Simulation summary

According to LAK ΔSCF on r2SCAN geometries, an O atom (neighbours Zn at 2.06 Å (which has 4 O), In at 2.12 Å (5 O), In at 2.16 Å (5 O), In at 2.52 Å (6 O); 1.9 Å from the defect) at an O vacancy (charge +2; the missing O was bonded to 3 In; nearest metals In at 1.9 Å, In at 2.2 Å, In at 2.5 Å, In at 3.0 Å and In at 3.2 Å) in indium zinc oxide (amorphous, 2 In per 1 Zn) (remark: not checked against measurements; a learned potential made the glass; without the cell's charged background, about 0.2 eV higher per unit of positive charge) has an E<sub>B</sub>(O 1s) − ⟨E<sub>B</sub>(O 1s, defect-free film)⟩ of 0.18 eV. According to PBEsol ΔSCF on r2SCAN+rVV10 geometries, an O atom (bonded to C and Hf, and to Al of the surface) of intact adsorbed Hf(MeCp)2Me(OMe) on a-Al<sub>2</sub>O<sub>3</sub> functionalized with OH at 7.2 groups/nm² (0.45 nm⁻² coverage) (remark: not checked against measurements; one small patch, and a learned potential made the glass; the surface is metastable, as it has a lower form; a bond of the surface opens) has a core-level O 1s binding-energy shift (relative to O bonded to C and Hf in gaseous Hf(MeCp)2Me(OMe)) of 0.20 eV. At the HSE06 ΔSCF level, an O atom (bonded to 3 Hf at 2.05 to 2.30 Å; 2.6 Å from the defect's centre; 1.7 Å into the amorphous HfO2 from the interface) at an O vacancy (charge +2; 1.1 Å into the amorphous HfO2 from the interface) in a stack of amorphous HfO2 on amorphous InGa3Zn2O8 (remark: atoms' shifts narrowly missed their lab check; one small model of the interface; includes a wider rearrangement of the stack) shows an O 1s core-level shift (CLS) referenced to the same atom in the defect-free cell of 0.68 eV. According to HSE06 ΔSCF on r2SCAN geometries, an O atom (neighbours Ga at 1.83 Å (which has 4 O), Ga at 1.92 Å (4 O), Ga at 1.98 Å (5 O); 1.82 Å from the defect) at an O vacancy (charge +2; the missing O was bonded to 3 Ga; nearest metals Ga at 2.0 Å, Ga at 2.2 Å, Ga at 2.6 Å, Ga at 3.1 Å and Ga at 3.4 Å) in amorphous Ga<sub>2</sub>O<sub>3</sub> (remark: not checked against measurements; a learned potential made the glass; without the cell's charged background, about 0.2 eV higher per unit of positive charge) has an E<sub>B</sub>(O 1s) − ⟨E<sub>B</sub>(O 1s, defect-free film)⟩ of 0.67 eV.